First-principles data

[a mean-field microkinetic model on optB88-vdW//rev-vdW-DF2 (worse than guessing on published processes)] thermal ALD of CoSi2 on Si-terminated CoSi2(111) from Co(Me-amd)2, then SiH3N(CH3)2, doses: 10 Pa for 2 s then 100 Pa for 10 s, with 5 s purges, Me-amd: N,N'-dimethylacetamidinate (remark: this model missed its lab check; growth from the precursor alone may be false; the precursor already loosens a ligand as it lands; the model has no sink for the precursor's carbon, so any that stays limits growth; no growth of CoSi2, with solid C favoured; that may be false, as this functional puts deposition too far uphill): net Co growth per cycle (100 °C) = 0.00 atoms/nm², net Si growth per cycle (100 °C) = 0.00 atoms/nm²
[a mean-field microkinetic model on r2SCAN+rVV10//rev-vdW-DF2 (worse than guessing on published processes)] thermal ALD of CoSi on Co/Si-terminated CoSi(100) from CoCp(CO)2, then SiH2Cl2, doses: 10 Pa for 2 s then 100 Pa for 10 s, with 5 s purges (remark: this model missed its lab check; growth from the precursor alone may be false; the model has no sink for the precursor's carbon, so any that stays limits growth; some by-products' volatility is assumed; the slab's lower magnetic state isn't used; no growth of CoSi, with solid SiC favoured; that may be false, as this functional puts deposition too far uphill): net Co growth per cycle (100 °C) = 0.00 atoms/nm², net Si growth per cycle (100 °C) = 0.00 atoms/nm², net Co growth per cycle (300 °C) = 0.00 atoms/nm², net Si growth per cycle (300 °C) = 0.00 atoms/nm²